First-principles data

crystal & symmetry & case & functional & remark & result \\
\hline
ScCuSnSe$_2$Te & #63 & - & PBEsol & - & cell volume per atom 22.9 Å³ per atom \\
TiTaB$_3$ & #63 & (001) slab, 10.7 Å thick & optB88-vdW & - & mean density of states in a window of roughly ±0.2 eV centred on E$_F$ 0.304 states/eV per atom \\
Mg3BN3 & P4/mmm & Zn substituting for B, 1 in 8 & r2SCAN & - & substitutional energy 2.95 eV \\
Fe$_3$Ga$_2$ & #166 & (11-20) slab, 8.1 Å thick & PBEsol & - & work function φ 4.75 eV \\
V$_3$WAl$_2$C$_2$ & #156 & neutral W$_\text{Al}$ (next to 6 Al and 6 V), 32-atom supercell, referenced to the pure elements & HSE06 & doubtful: it includes the strain energy of another functional's geometry & defect formation enthalpy ΔH$_f$ 1.44 eV \\
La$_2$Rh$_2$Pd$_4$B & #123 & - & EV93 & - & mean density of states in a window of roughly ±0.4 eV centred on E$_F$ 0.213 states/eV per atom \\
BaSr$_2$CaSb$_2$O & #107 & - & MACE-MPA-0 (machine-learned potential) & - & cell volume per atom 31.4 Å³ per atom \\
Y$_2$HfGa$_2$ & #127 & (100) slab, 14.5 Å thick & HSE06 & - & mean density of states in a window of roughly ±0.2 eV centred on E$_F$ 0.763 states/eV per atom \\
trigermanium tetranitride & #159 & Cu$_\text{Ge}$ (site 2 of 2), sublattice concentration 1/12 & r2SCAN & - & lattice parameter a 8.278 angstrom; c 5.929 angstrom; average distance from the dopant site to its 4 nearest neighbors 1.887 angstrom; change in average atomic volume 0.928 % \\
TiMnIrGe & #216 & (110) slab, 6.3 Å thick & r2SCAN & doubtful & net spin moment 0.76 μB per atom \\
CaCuZnAl & R3m & (11-20) surface, 4.2 Å film & PET-OMAD-S (machine-learned potential) & - & surface energy per unit area 1.04 J/m^2 \\
Ta4NbC5 & - & (001) film, about 9 Å thick, with Hf for the outermost Ta & HISS & - & mean density of states in a window of roughly ±0.2 eV centred on E$_F$ 0.157 states/eV per atom \\
Ba$_2$Cu$_4$Zn$_5$ & #12 & (100) slab, 10.2 Å thick & optPBE-vdW & doubtful: it includes the strain energy of another functional's geometry & surface energy per unit area 0.94 J/m^2 \\
GeBrAt & P3m1 & I substituting for At, 1 in 9 & optPBE-vdW & doubtful: it includes the strain energy of another functional's geometry & substitutional energy -0.29 eV \\
Ca$_2$YAgSe$_4$ & #10 & - & PBEsol & - & electron effective mass m* 0.41 m₀ \\
LiCdPSe$_4$ & #82 & - & r2SCAN+D3(BJ) & - & ΔH$_f$ -0.58 eV/atom \\
RbGaBr6 & P1 & S substituting for Br (site 3 of 6), 1 in 18 & LDA & - & calculated largest eigenvalue gap in the neighborhood of the Fermi level 1.196 eV; calculated highest occupied to lowest unoccupied eigenvalue gap 0.372 eV \\
In$_3$GaAl$_4$As$_8$ & #6 & S$_\text{As}$ (site 6 of 8), sublattice concentration 1/16 & HSE06 & - & calculated largest eigenvalue gap in the neighborhood of the Fermi level 1.256 eV; calculated highest occupied to lowest unoccupied eigenvalue gap 0.000 eV \\
AgNi$_5$Se$_8$ & #119 & neutral Se$_\text{Ni}$ (4-fold site), simulation box of 28 atoms & PBEsol & - & mean density of states in a window of roughly ±0.4 eV centred on E$_F$ 0.567 states/eV per atom \\
ZrPt$_6$Zn$_5$ & #65 & - & PBEsol & - & bulk modulus B$_0$ 199 GPa \\
TiPtPd & #62 & Zr$_\text{Ti}$, sublattice concentration 1/8 & r2SCAN & - & mean density of states in a window of roughly ±0.4 eV centred on E$_F$ 0.586 states/eV per atom \\
Mg$_3$Y$_3$PdCu$_2$ & #189 & (10-10) slab, 19.2 Å thick & vdW-DF2 & - & work function φ 2.59 eV \\
RuFeP$_4$ & #10 & (110) slab, 7.3 Å thick & SevenNet-0 (machine-learned potential) & - & surface energy per unit area 0.67 J/m^2 \\
Pu$_2$Ni$_2$In & #127 & (100) slab, 7.1 Å thick & PBEsol & not the ground state & mean NN distance 2.573 angstrom; vertical distance between the film's topmost and bottommost nuclei 5.833 angstrom; shortest interatomic contact 2.418 angstrom \\
La$_4$AgAl & #123 & - & GAM & - & mean density of states in a window of roughly ±0.2 eV centred on E$_F$ 1.433 states/eV per atom \\
MoIr5 & C2/m & - & HSE06 & doubtful: it includes the strain energy of another functional's geometry & ΔH$_f$ -0.22 eV/atom \\
CaMgAl & P-62m & Ge substituting for Al (next to 6 Ca and 3 Mg), 1 in 9 & r2SCAN & - & average distance from the dopant site to its 9 nearest neighbors 3.053 angstrom; change in average atomic volume -1.521 % \\
TiMoSTe3 & P3m1 & V substituting for Ti, 1 in 4 & r2SCAN+rVV10 & doubtful: the run may have ended in a false, metastable or unconverged electronic or spin state & substitutional energy 1.19 eV \\
NbVRu$_2$ & #123 & - & PBEsol & - & mean density of states in a window of roughly ±0.2 eV centred on E$_F$ 0.905 states/eV per atom; ⟨v$_F$⟩ 3.663 10⁵ m/s; G$_H$ 86.00 GPa; Young's modulus E in the Hill approximation 232.5 GPa; elastic constant C$_{11}$ 434.1 GPa; elastic constant C$_{12}$ 145.6 GPa \\
Ga$_3$Al$_2$P$_2$Sb$_3$ & #160 & (11-20) slab, 8.3 Å thick & vdW-DF2 & - & EA 4.29 eV \\
β-CoGa & - & - & LDA & - & mean density of states in a window of roughly ±0.4 eV centred on E$_F$ 0.620 states/eV per atom \\
Ga$_4$AlP$_3$As$_2$ & #160 & - & r2SCAN & - & ΔH$_f$ -0.53 eV/atom \\